Calculated properties

At the rVV10 level, VWSe₂Te₂ [P3m1, #156] shows a K0 of 42 GPa. At the PBEsol level, ScW₂Si₂ [P4/mbm, #127] shows a K0 of 194 GPa. At the PBEsol level, FeCu₂In₄ [I4/mmm, #139] (remark: not the ground state) shows a K0 of 94 GPa. According to BEEF-vdW, Na₂ThBr₆ [P3̄1m, #162] has a K0 of 10 GPa.